Relaxed structures from a DFT study of interstitial Ni at the Ga core of the 30° Shockley partial in GaP (F-43m)

They can include metastable forms and reference structures, such as a clean host or a free molecule. Learned potentials proposed many of the starting structures, and made any amorphous part.

The defect in the dipole's cell (Ga288NiP288, charge +1, net moment 1 μB), relaxed in r2SCAN:
577
Lattice="20.6184 -18.908 0.9328 19.5518 18.908 -0.8187 0 0 15.4207" pbc="T T T"
P 12.015 9.038 -0.337
Ga 27.618 9.836 -0.274
P 16.534 5.895 -0.17
Ga 25.436 6.678 -0.189
P 18.739 9.033 -0.153
P 25.409 9.033 -0.197
Ga 14.259 9.815 -0.22
P 14.286 12.182 -0.199
P 21.071 2.743 -0.057
Ga 16.599 3.539 -0.104
Ga 23.284 3.533 -0.08
P 23.221 5.89 -0.138
Ga 18.764 6.674 -0.138
Ga 20.966 9.815 -0.147
P 20.967 12.176 -0.117
Ga 16.528 12.964 -0.127
Ga 23.188 12.96 -0.143
P 23.21 15.32 -0.072
P 16.59 15.327 -0.046
Ga 18.834 16.131 -0.02
P 12.472 -0.441 0.144
Ga 14.629 0.396 0.058
Ga 21.185 0.386 0.056
Ga 25.827 -2.754 0.248
Ga 12.494 -2.806 0.28
P 28.161 -6.687 0.4
P 30.415 -3.496 0.419
Ga 10.315 -6.055 0.451
Ga 30.401 -5.876 0.498
P 10.346 -3.741 0.458
P 8.068 -6.733 0.572
Ga 5.862 -2.788 0.689
Ga 32.674 -2.751 0.792
P 5.905 -0.412 0.824
Ga 3.756 0.424 0.929
P 32.743 -0.378 1.083
P 39.644 -0.408 1.059
Ga 37.449 0.403 1.118
P 4.057 2.772 1.156
Ga 6.329 3.541 1.221
P 6.383 5.902 1.323
Ga 33.154 3.624 1.43
P 33.197 5.966 1.47
Ga 8.638 6.656 1.506
P 9.213 -0.601 1.618
P 10.986 2.696 1.629
P 30.945 2.892 1.606
Ga 28.753 6.739 1.611
P 28.741 9.082 1.632
Ga 10.894 9.845 1.568
Ga 13.215 3.528 1.738
P 13.162 5.889 1.664
P 26.557 5.906 1.73
Ga 15.401 6.674 1.744
P 15.386 9.037 1.72
Ga 24.298 9.814 1.74
P 17.725 2.746 1.848
Ga 26.605 3.546 1.792
P 19.884 5.889 1.799
Ga 22.106 6.672 1.79
P 22.078 9.031 1.777
Ga 17.621 9.818 1.772
P 17.636 12.181 1.803
P 24.293 12.171 1.767
Ga 19.867 12.968 1.821
P 28.85 -0.41 1.931
P 24.402 2.747 1.853
Ga 19.948 3.531 1.859
P 19.916 15.33 1.9
Ga 22.144 16.13 1.884
P 15.653 -0.399 2.038
P 22.321 -0.405 1.989
Ga 11.306 0.373 1.998
Ga 17.865 0.392 1.999
Ga 24.528 0.389 1.963
P 18.014 -16.138 2.114
Ga 20.24 -15.34 2.086
P 20.234 -3.543 2.115
Ga 15.78 -2.757 2.137
Ga 22.458 -2.762 2.121
P 20.297 -12.98 2.164
Ga 15.865 -12.173 2.217
Ga 22.529 -12.196 2.177
P 15.868 -9.82 2.244
P 22.549 -9.835 2.206
Ga 18.09 -9.04 2.204
P 18.068 -6.683 2.19
P 24.775 -6.694 2.229
Ga 20.292 -5.901 2.177
P 13.574 -3.559 2.224
P 26.968 -3.546 2.216
Ga 24.785 -9.057 2.252
Ga 13.613 -5.917 2.264
Ga 27.011 -5.909 2.301
Ga 9.189 -2.888 2.309
Ga 29.198 -2.732 2.265
Ga 30.881 0.644 2.27
P 29.278 -9.872 2.399
Ga 11.417 -9.067 2.371
P 11.404 -6.72 2.399
P 31.532 -6.683 2.456
Ga 6.955 -5.957 2.512
Ga 33.781 -5.918 2.646
P 6.973 -3.606 2.563
Ga 7.212 0.391 2.632
P 33.829 -3.548 2.717
Ga 36.092 -2.779 2.813
P 2.731 -0.409 2.862
Ga 0.535 0.405 2.916
P 36.288 -0.411 2.993
Ga 34.103 0.414 3.078
P 7.499 2.709 3.137
P 34.239 2.781 3.311
Ga 32.093 6.731 3.421
Ga 9.78 3.442 3.482
Ga 29.874 3.707 3.548
P 9.774 5.832 3.465
P 29.855 6.027 3.538
P 12.016 9.036 3.52
Ga 12.014 6.657 3.568
Ga 14.256 9.824 3.634
Ga 27.629 9.84 3.577
P 14.353 2.741 3.708
P 27.721 2.758 3.711
P 16.529 5.887 3.687
P 23.228 5.892 3.716
Ga 18.761 6.671 3.719
Ga 25.442 6.686 3.663
P 18.74 9.032 3.702
P 25.415 9.042 3.657
Ga 20.968 9.818 3.708
P 14.275 12.195 3.655
P 20.978 12.181 3.737
Ga 16.518 12.971 3.729
Ga 23.203 12.97 3.711
P 21.075 2.744 3.797
Ga 16.59 3.527 3.756
Ga 23.286 3.533 3.775
P 16.568 15.336 3.81
P 23.255 15.335 3.78
Ga 18.809 16.131 3.836
P 19.005 -0.402 3.921
P 25.596 -0.409 3.932
Ga 14.479 0.391 3.938
Ga 21.21 0.388 3.908
Ga 27.782 0.377 3.872
P 21.332 -16.137 4.009
Ga 23.572 -15.34 4.023
Ga 19.116 -2.759 4.034
P 12.234 -0.417 4.042
Ga 16.909 -15.338 4.055
P 16.96 -12.977 4.128
P 23.64 -12.98 4.107
Ga 19.185 -12.19 4.098
P 19.198 -9.83 4.129
Ga 21.427 -9.048 4.13
P 21.41 -6.689 4.114
Ga 16.955 -5.904 4.119
Ga 23.641 -5.912 4.141
P 23.586 -3.552 4.072
P 16.903 -3.547 4.061
Ga 12.441 -2.77 4.14
Ga 25.812 -2.761 4.11
Ga 25.883 -12.202 4.173
P 25.915 -9.835 4.193
Ga 14.759 -9.045 4.184
P 14.739 -6.693 4.176
P 12.546 -9.837 4.265
Ga 28.159 -9.054 4.3
P 28.169 -6.674 4.253
Ga 10.26 -5.897 4.315
Ga 30.41 -5.848 4.343
P 10.222 -3.507 4.328
P 30.436 -3.456 4.254
P 8.06 -6.715 4.426
Ga 5.934 -2.788 4.537
P 6.183 -0.421 4.634
Ga 32.723 -2.745 4.652
Ga 3.937 0.397 4.752
Ga 30.992 0.625 4.762
P 39.557 -0.406 4.918
P 33.049 -0.412 5.025
Ga 37.355 0.404 4.978
P 4.088 2.759 5.001
Ga 6.347 3.53 5.062
P 6.393 5.897 5.166
Ga 33.179 3.624 5.272
P 33.207 5.967 5.328
P 30.985 2.878 5.421
Ga 8.643 6.658 5.353
Ga 10.894 9.853 5.419
P 10.944 2.672 5.508
P 13.151 5.872 5.524
Ga 28.748 6.747 5.488
P 28.74 9.088 5.494
Ga 13.195 3.504 5.603
Ga 26.599 3.549 5.625
P 26.553 5.909 5.585
Ga 15.393 6.666 5.597
Ga 22.109 6.67 5.644
P 15.382 9.031 5.57
P 22.077 9.028 5.632
Ga 17.619 9.816 5.624
Ga 24.297 9.809 5.595
P 24.288 12.164 5.627
P 17.732 2.746 5.701
P 24.397 2.747 5.71
Ga 19.954 3.53 5.715
P 19.887 5.887 5.653
P 17.636 12.18 5.651
Ga 19.867 12.969 5.67
P 19.92 15.333 5.742
Ga 22.148 16.136 5.722
P 15.677 -0.404 5.838
P 29.062 -0.347 5.764
Ga 17.884 0.391 5.825
Ga 24.5 0.389 5.845
Ga 20.222 -15.34 5.943
P 22.303 -0.407 5.863
P 17.991 -16.139 5.97
P 20.29 -12.98 6.019
Ga 22.523 -12.19 6.033
Ga 20.29 -5.903 6.036
P 13.578 -3.564 6.046
P 20.232 -3.545 5.977
Ga 15.783 -2.761 5.977
Ga 22.454 -2.764 5.982
Ga 11.177 0.365 6.047
Ga 15.871 -12.172 6.073
P 15.87 -9.818 6.104
P 22.549 -9.829 6.061
Ga 18.091 -9.039 6.062
Ga 24.787 -9.049 6.108
P 18.066 -6.682 6.051
P 24.785 -6.684 6.083
Ga 13.618 -5.921 6.104
P 26.994 -3.524 6.065
Ga 29.23 -2.689 6.104
Ga 11.418 -9.071 6.193
P 11.408 -6.725 6.19
Ga 27.023 -5.892 6.153
P 29.28 -9.869 6.251
P 31.529 -6.672 6.307
Ga 6.949 -5.968 6.378
Ga 9.157 -2.886 6.377
Ga 33.779 -5.914 6.512
P 6.949 -3.622 6.456
P 33.824 -3.546 6.598
P 2.75 -0.399 6.648
Ga 36.086 -2.769 6.684
Ga 0.543 0.405 6.718
Ga 7.082 0.409 6.685
P 36.266 -0.403 6.912
Ga 34.07 0.432 7.004
P 7.461 2.737 7.014
P 9.155 -0.594 7.063
P 34.237 2.792 7.178
P 9.766 5.845 7.322
Ga 32.089 6.74 7.274
Ga 9.757 3.463 7.35
Ga 29.881 3.614 7.371
P 29.872 5.966 7.382
Ga 12.01 6.662 7.422
P 12.015 9.04 7.372
Ga 27.617 9.839 7.433
P 16.534 5.895 7.54
Ga 25.438 6.675 7.522
P 25.41 9.031 7.514
Ga 14.26 9.818 7.487
P 14.285 12.185 7.506
P 14.375 2.741 7.561
P 27.709 2.777 7.555
Ga 16.6 3.539 7.607
Ga 23.29 3.53 7.635
P 23.224 5.888 7.575
Ga 18.765 6.675 7.572
P 18.738 9.034 7.555
Ga 20.965 9.816 7.562
P 20.967 12.177 7.592
Ga 16.527 12.968 7.582
Ga 23.188 12.96 7.566
P 23.209 15.32 7.636
Ga 27.873 0.426 7.654
P 21.075 2.742 7.658
P 16.589 15.332 7.661
Ga 18.832 16.133 7.689
P 18.979 -0.398 7.789
P 25.672 -0.396 7.758
Ga 14.629 0.396 7.769
Ga 21.197 0.385 7.781
P 21.335 -16.138 7.852
Ga 16.906 -15.336 7.919
Ga 23.578 -15.343 7.865
P 16.889 -3.54 7.919
P 23.6 -3.544 7.925
Ga 19.107 -2.755 7.892
P 12.472 -0.441 7.854
P 16.963 -12.975 7.987
P 23.642 -12.983 7.953
Ga 19.187 -12.189 7.956
Ga 25.888 -12.211 8.021
P 19.203 -9.829 7.984
P 25.916 -9.841 8.045
Ga 14.75 -9.041 8.04
Ga 21.431 -9.045 7.986
P 14.725 -6.685 8.034
P 21.418 -6.685 7.969
Ga 16.945 -5.899 7.977
Ga 23.649 -5.904 7.995
Ga 12.494 -2.806 7.99
Ga 25.83 -2.752 7.956
P 12.528 -9.815 8.121
P 28.167 -6.676 8.108
P 30.423 -3.459 8.111
Ga 28.158 -9.056 8.153
Ga 10.315 -6.055 8.161
Ga 30.406 -5.849 8.199
P 10.346 -3.741 8.168
P 8.068 -6.731 8.28
Ga 5.862 -2.788 8.398
Ga 32.69 -2.722 8.521
P 5.902 -0.411 8.532
Ga 3.753 0.424 8.635
P 39.63 -0.406 8.769
Ga 37.428 0.401 8.825
P 32.884 -0.365 8.901
P 4.057 2.772 8.865
Ga 6.328 3.541 8.931
P 6.383 5.903 9.032
Ga 33.171 3.62 9.136
P 33.204 5.965 9.181
Ga 8.638 6.657 9.215
P 9.212 -0.601 9.327
P 10.986 2.696 9.338
P 30.953 2.918 9.306
Ga 28.753 6.75 9.314
P 28.741 9.09 9.339
Ga 10.894 9.849 9.275
Ga 13.214 3.528 9.448
P 13.162 5.889 9.373
P 26.562 5.905 9.443
P 15.386 9.036 9.427
Ga 24.298 9.814 9.449
Ga 26.618 3.543 9.501
P 19.884 5.89 9.509
Ga 15.401 6.674 9.452
Ga 22.107 6.673 9.5
P 22.078 9.032 9.486
Ga 17.621 9.818 9.481
P 17.636 12.181 9.511
P 24.293 12.171 9.476
Ga 19.867 12.968 9.53
P 28.903 -0.398 9.632
P 17.726 2.747 9.558
P 24.416 2.747 9.569
Ga 19.949 3.532 9.57
P 19.917 15.331 9.608
Ga 22.144 16.13 9.593
P 15.654 -0.398 9.749
P 22.357 -0.4 9.713
Ga 11.305 0.373 9.708
Ga 17.865 0.393 9.711
Ga 24.579 0.391 9.694
P 18.008 -16.14 9.824
Ga 20.234 -15.341 9.796
P 20.242 -3.539 9.827
Ga 15.78 -2.756 9.848
Ga 22.468 -2.758 9.835
Ga 30.953 0.642 9.806
P 20.296 -12.981 9.873
Ga 15.869 -12.172 9.928
Ga 22.529 -12.196 9.886
P 22.551 -9.833 9.916
Ga 18.093 -9.038 9.914
P 18.071 -6.68 9.901
P 24.781 -6.69 9.938
Ga 20.296 -5.898 9.888
P 13.574 -3.557 9.934
P 26.979 -3.539 9.925
P 15.871 -9.818 9.954
Ga 24.787 -9.054 9.962
Ga 13.614 -5.916 9.974
Ga 27.017 -5.903 10.009
Ga 9.189 -2.888 10.019
Ga 29.212 -2.728 9.969
P 29.278 -9.869 10.108
Ga 11.419 -9.065 10.08
P 11.405 -6.718 10.109
P 31.532 -6.676 10.16
Ga 6.955 -5.957 10.222
P 6.972 -3.606 10.273
Ga 7.211 0.391 10.34
Ga 33.785 -5.927 10.356
P 33.842 -3.561 10.426
Ga 36.103 -2.782 10.53
P 2.73 -0.408 10.569
Ga 0.534 0.405 10.623
P 36.316 -0.417 10.741
Ga 34.129 0.389 10.809
P 7.498 2.709 10.846
P 34.245 2.769 11.029
Ga 32.104 6.741 11.128
Ga 9.779 3.442 11.191
Ga 29.883 3.746 11.244
P 9.773 5.831 11.174
P 29.86 6.056 11.242
P 12.015 9.036 11.228
Ga 12.013 6.657 11.276
Ga 14.258 9.818 11.343
Ga 27.629 9.842 11.288
P 14.351 2.741 11.418
P 27.748 2.775 11.431
P 16.528 5.888 11.396
P 23.229 5.894 11.426
Ga 18.76 6.672 11.429
Ga 25.444 6.687 11.372
P 18.739 9.033 11.411
P 25.416 9.044 11.366
Ga 20.968 9.819 11.418
P 14.278 12.186 11.365
P 20.978 12.182 11.447
Ga 16.52 12.964 11.441
Ga 23.203 12.97 11.421
P 21.078 2.746 11.506
Ga 16.589 3.529 11.465
Ga 23.289 3.535 11.484
P 16.575 15.328 11.524
P 23.255 15.335 11.49
Ga 18.815 16.128 11.548
P 19.01 -0.399 11.629
Ga 14.476 0.392 11.647
Ga 21.217 0.389 11.615
Ga 27.91 0.404 11.617
P 21.332 -16.137 11.717
Ga 23.572 -15.34 11.732
Ga 19.119 -2.756 11.743
P 25.693 -0.393 11.672
Ga 16.91 -15.34 11.769
P 16.964 -12.977 11.84
P 23.64 -12.98 11.817
Ga 19.188 -12.189 11.809
P 19.202 -9.827 11.839
Ga 21.431 -9.044 11.84
P 21.418 -6.682 11.824
Ga 16.958 -5.9 11.829
P 16.905 -3.544 11.771
P 23.604 -3.541 11.785
Ga 12.441 -2.769 11.849
Ga 25.837 -2.753 11.826
P 12.232 -0.417 11.752
Ga 25.883 -12.202 11.883
P 25.915 -9.835 11.903
Ga 14.764 -9.04 11.893
P 14.741 -6.688 11.886
Ga 23.65 -5.903 11.852
P 12.55 -9.83 11.975
Ga 28.159 -9.054 12.01
P 28.17 -6.674 11.963
Ga 10.26 -5.896 12.025
P 10.221 -3.506 12.038
P 30.437 -3.461 11.968
P 8.06 -6.714 12.137
Ga 30.411 -5.854 12.054
Ga 5.934 -2.788 12.248
P 6.184 -0.421 12.344
Ga 31.079 0.757 12.261
Ga 32.728 -2.786 12.36
Ga 3.938 0.397 12.46
P 39.579 -0.409 12.637
Ga 37.386 0.404 12.7
P 4.088 2.759 12.71
P 33.063 -0.457 12.8
Ga 6.347 3.53 12.771
P 6.393 5.896 12.876
Ga 33.2 3.644 12.98
P 33.215 5.982 13.04
P 30.991 2.938 13.127
Ga 8.643 6.656 13.063
Ga 10.893 9.847 13.129
P 10.943 2.672 13.219
P 13.15 5.872 13.234
Ga 28.749 6.75 13.201
P 28.74 9.09 13.205
Ga 13.194 3.504 13.313
Ga 26.601 3.554 13.339
P 26.554 5.912 13.295
Ga 15.393 6.665 13.308
P 15.382 9.03 13.283
P 22.077 9.029 13.341
Ga 17.619 9.813 13.335
Ga 24.297 9.81 13.305
P 24.288 12.165 13.337
P 17.73 2.748 13.409
P 24.4 2.749 13.418
Ga 19.952 3.532 13.422
P 19.886 5.889 13.362
Ga 22.108 6.672 13.353
P 17.637 12.177 13.364
Ga 19.869 12.967 13.382
Ga 22.151 16.135 13.433
P 15.675 -0.403 13.545
Ga 17.88 0.393 13.53
Ga 24.513 0.391 13.547
P 19.923 15.33 13.454
P 22.312 -0.404 13.565
P 29.231 -0.349 13.624
P 17.999 -16.137 13.683
Ga 20.228 -15.338 13.654
P 20.293 -12.978 13.729
Ga 22.525 -12.188 13.743
Ga 20.293 -5.899 13.746
P 20.236 -3.542 13.686
Ga 15.782 -2.76 13.686
Ga 22.458 -2.761 13.69
Ga 15.879 -12.162 13.782
P 15.874 -9.811 13.814
P 22.551 -9.827 13.771
Ga 18.095 -9.035 13.772
Ga 24.789 -9.047 13.819
P 18.07 -6.679 13.76
P 24.789 -6.681 13.794
Ga 13.618 -5.92 13.814
P 13.577 -3.563 13.756
P 27.007 -3.52 13.783
Ga 29.256 -2.714 13.843
Ga 11.176 0.364 13.757
Ga 11.418 -9.069 13.902
P 11.407 -6.723 13.9
Ga 27.028 -5.892 13.866
P 29.279 -9.872 13.961
P 31.528 -6.68 14.019
Ga 6.949 -5.968 14.09
Ga 9.157 -2.885 14.088
Ga 33.781 -5.934 14.224
P 6.949 -3.622 14.167
P 33.829 -3.569 14.308
Ga 36.088 -2.786 14.396
P 2.761 -0.401 14.36
Ga 0.559 0.405 14.432
Ga 7.081 0.409 14.396
Ni 31.439 -0.08 14.513
P 36.298 -0.418 14.633
Ga 34.137 0.465 14.707
P 7.461 2.737 14.724
P 9.155 -0.594 14.775
P 34.248 2.812 14.895
P 9.765 5.844 15.032
Ga 32.085 6.742 14.984
Ga 9.756 3.462 15.061
Ga 29.873 3.607 15.101
P 29.87 5.961 15.095
Ga 12.01 6.66 15.133
P 14.374 2.741 15.271
P 27.699 2.774 15.268
Ga 27.849 0.422 15.393
P 18.971 -0.399 15.491
P 25.652 -0.4 15.466
P 21.34 -16.138 15.564
Ga 16.92 -15.325 15.631
Ga 23.58 -15.343 15.575
P 16.887 -3.54 15.628
P 23.598 -3.545 15.635
Ga 19.104 -2.755 15.599
P 16.967 -12.968 15.698
P 23.642 -12.983 15.664
Ga 19.192 -12.186 15.667
Ga 25.887 -12.214 15.731
P 19.205 -9.826 15.695
Ga 14.749 -9.041 15.75
Ga 21.433 -9.044 15.697
P 14.724 -6.684 15.744
P 21.418 -6.685 15.679
Ga 16.945 -5.899 15.686
Ga 23.649 -5.905 15.705
P 12.526 -9.814 15.831
P 25.913 -9.845 15.756
Ga 28.155 -9.064 15.864
